BaAl2ZrO6 (space group P2_1/c, No. 14) by rigid-ion Morse (force field) → lowest Γ-point phonon frequency excluding acoustic modes (imaginary reported as negative) 30.61 cm⁻¹